Computed values

crystal, symmetry, case, functional, remark, highest-frequency Γ mode without LO–TO splitting [cm-1]
Na2CAs2, I4/mmm, -, WC, without LO-TO splitting, 1047
VTi2Si2C5, P3m1, -, PBEsol, without LO-TO splitting, 791
SiSn, P-3m1, -, PET-OMAD-S (machine-learned potential), without LO-TO splitting, 436
MgNa2SnS4, P-42m, -, SOGGA, without LO-TO splitting, 357
Mg5S2SeTe2, Cm, -, PET-OMAD-S (machine-learned potential), without LO-TO splitting, 338
Zr3AlTe, Cmcm, -, PET-OMAD-S (machine-learned potential), without LO-TO splitting, 353
C11H7AuIN, P-1, under an applied pressure of 2 GPa, rVV10, doubtful: the cell isn't fully relaxed; without LO-TO splitting, 3140
K4PtP2, R-3m, -, PET-OMat-S (machine-learned potential), without LO-TO splitting, 387
Cu5FCl4, I4/mmm, -, GFN1-xTB (tight binding), without LO-TO splitting, 286
RuNi2Al3, P-3m1, -, HSE06, without LO-TO splitting, 364
Mg3AsCl3, Pm, -, PET-OMAD-S (machine-learned potential), without LO-TO splitting, 363
FrNa2Ag3Sb2, R-3m, -, PBEsol, without LO-TO splitting, 215
Sr3Al, P4/mmm, -, HSE12s, without LO-TO splitting, 171
InGa2B3As6, P3m1, -, PBEsol, without LO-TO splitting, 639
Sc2Pt6B, Fm-3m, -, MACE-MPA-0 (machine-learned potential), without LO-TO splitting, 583
YFe, P63/mmc, -, HSE06, without LO-TO splitting, 426
Sc4RhCo2Ag, R-3m, -, PET-OMat-S (machine-learned potential), without LO-TO splitting, 258
TiV2N, P4/nmm, -, PBEsol, without LO-TO splitting, 634
ordered Hg0.6Zn0.4Te, R-3m, -, PET-OMAD-S (machine-learned potential), without LO-TO splitting, 121
IrRh6In, P4/mmm, -, PBEsol, without LO-TO splitting, 241
LaGeO2Br, I4mm, -, PBEsol, without LO-TO splitting, 437
C10H10Br4, P21/c, at 4 GPa, rVV10, without LO-TO splitting, 3130
Y5CN4, I4/m, -, PET-OMAD-S (machine-learned potential), without LO-TO splitting, 488
AlB2-type VB2, P6/mmm, -0.8% biaxial strain in the (0001) plane, PBEsol, without LO-TO splitting, 975